First-principles data

NiCu$_{11}$Sn$_{4}$ in Pmm2, #25
functional: r2SCAN meta-GGA
density of states N(E) averaged over approximately E$_{F}$ ± 0.4 eV: 0.291 states/eV per atom